With TPSS, we obtain for LaTlS2 in R-3m (remark: doubtful: it includes the strain energy of another functional's geometry) a formation enthalpy of -1.55 eV per atom.
With AM05, we obtain for Sn5Ge2Si3 in R3m a formation enthalpy of 0.17 eV per atom.
Calculations on ordered BCl0.5Br2.5 in Pm with rVV10 yield a formation enthalpy of -0.81 eV per atom.
With MACE-MPA-0 (machine-learned potential), we obtain for AgCd2GaO4 in Pmn21 a formation enthalpy of -1.24 eV per atom.
Calculations on Ga3PAsSb in C2221 with GGA-PBEsol yield a formation enthalpy of -0.26 eV per atom.
Calculations on Zr2PtAl3 in P3m1 with GGA-PBEsol yield a formation enthalpy of -0.30 eV per atom.
With PET-OMAD-S (machine-learned potential), we obtain for Al2RuPd in Fm-3m a formation enthalpy of -0.79 eV per atom.
Calculations on TaTiSi2 in Amm2 with rev-vdW-DF2 yield a formation enthalpy of -0.59 eV per atom.
With SCAN, we obtain for Li2CaSi in F-43m a formation enthalpy of -0.28 eV per atom.
With LAK, we obtain for Li3SbS4 in P-43m (remark: doubtful: it includes the strain energy of another functional's geometry) a formation enthalpy of -1.07 eV per atom.
Calculations on WPt5Al4 in P4/mmm with OFR2 (remark: doubtful: it includes the strain energy of another functional's geometry) yield a formation enthalpy of -0.75 eV per atom.
Calculations on Rb2NaInI4 in P2/m with SCAN+rVV10 yield a formation enthalpy of -1.48 eV per atom.
Calculations on TaPt2S3Te3 in Cm with HSE06+D3(BJ) yield a formation enthalpy of -0.54 eV per atom.
Calculations on Ta3VPd4 in I4mm with PET-OMat-S (machine-learned potential) yield a formation enthalpy of -0.32 eV per atom.
With r²SCAN, we obtain for ordered InAs0.25P0.25Sb0.5 in Cm a formation enthalpy of -0.28 eV per atom.
With HSE, we obtain for In2Ga3AlAs6 in P-4m2 (remark: doubtful: it includes the strain energy of another functional's geometry) a formation enthalpy of -0.44 eV per atom.
With r²SCAN, we obtain for ordered Hg0.25Mg0.75Te0.25Se0.75 in R3m a formation enthalpy of -1.06 eV per atom.
With GGA-PBEsol, we obtain for ordered Mg0.5Cd0.25Hg0.25S0.25Se0.75 in Amm2 a formation enthalpy of -0.82 eV per atom.
With r²SCAN, we obtain for Fe2Zn2OTe3 in C222 (remark: doubtful: it relaxed to a cell whose proportions differ from the given one's by over 8%) a formation enthalpy of -0.34 eV per atom.
With r2SCAN+SOC, we obtain for ordered HgS0.75Te0.25 in R3m a formation enthalpy of -0.22 eV per atom.
With DFT-LDA, we obtain for Sc3GaO6 in R-3 (remark: doubtful: it includes the strain energy of another functional's geometry) a formation enthalpy of -3.50 eV per atom.
With GGA-PBEsol, we obtain for AgCuV2O4 in P-6m2 a formation enthalpy of -1.60 eV per atom.
With r²SCAN, we obtain for ScMn2Si2 in I4/mmm (remark: doubtful) a formation enthalpy of -0.59 eV per atom.
Calculations on PtCuAg2 in P4mm with MACE-MPA-0 (machine-learned potential) yield a formation enthalpy of -0.03 eV per atom.
Calculations on BeHgGeSe4 in I-4 with r²SCAN yield a formation enthalpy of -0.46 eV per atom.
Calculations on SrLaAsS in R3m with HSE yield a formation enthalpy of -2.00 eV per atom.
Calculations on Mo3Ag in P2/m with PET-OMat-S (machine-learned potential) yield a formation enthalpy of 0.37 eV per atom.
Calculations on ordered Sb2S0.5Se0.5Te2 in Cm with SevenNet-0+D3(BJ) (machine-learned potential) yield a formation enthalpy of -0.18 eV per atom.
Calculations on VWCo2Sb2 in P-4m2 with optB86b-vdW yield a formation enthalpy of 0.09 eV per atom.
With r²SCAN, we obtain for Pb3SnTe4 in Cmmm a formation enthalpy of -0.45 eV per atom.
With r²SCAN, we obtain for Pt2Rh3Au4 in Fmm2 a formation enthalpy of 0.12 eV per atom.
Calculations on ScTa2Zn6 in P6/mmm with LAK (remark: doubtful: it includes the strain energy of another functional's geometry) yield a formation enthalpy of -0.07 eV per atom.